Within DFT-r2SCAN, Ti2CuSi (space group Cmcm) is found to have a net magnetization of 0.00 μB/atom. Within r²SCAN+D4, tetragonal F3ITi (space group P4/nmm, No. 129) is found to have a density of 4.06 g/cc and an E_hull (compound itself excluded from the hull) of 33 meV atom⁻¹. Within r²SCAN+U+rVV10, orthorhombic Cl3FeK (space group Pnma, No. 62) is found to have a net magnetization of 0.00 μB/atom. Within DFT-PBE, Sr2MgTeO6 (space group I4/m) is found to have a calculated lowest direct bandgap of 2.45 eV.